A (101̄0)-oriented surface of rhombohedral potassium hexafluororuthenate(V) (KRuF₆) (R3̄m, no. 166) was studied in r²SCAN, where its surface energy equals 0.14 J/m2.
a tetragonal Ca₂Ga₂SiO₈H₂(3 1 2) slab (I4̄2m, no. 121) was studied in r²SCAN+rVV10 (remark: perhaps lowered by a distortion), where its surface energy equals 1.42 J/m2.
a tetragonal W₈Ta(3 0 1) slab (I4/mmm, no. 139) was studied in r²SCAN+rVV10, where its surface energy equals 3.86 J/m2.
a hexagonal In₃MgSc₅(101̄1) slab (P6₃/mcm, no. 193) was studied in GGA-PBEsol (remark: perhaps lowered by a distortion), where its surface energy equals 1.40 J/m2.
a monoclinic Ag₂TeSe₂(1 1 0) slab (C2/m, no. 12) was studied in r²SCAN+rVV10, where its surface energy equals 0.42 J/m2.
Within r²SCAN, a monoclinic AgOF(1 0 0) slab (P2₁/c, no. 14) is found to have a surface energy of 0.19 J/m2.
The (001) surface of beta-V2O5 (P21/m) was studied in r²SCAN+D4, where its surface energy equals 0.17 J/m2.
Within r²SCAN, the (21-30) surface of Lu2CoAl3 (P63/mmc) is found to have a surface energy of 1.59 J/m2.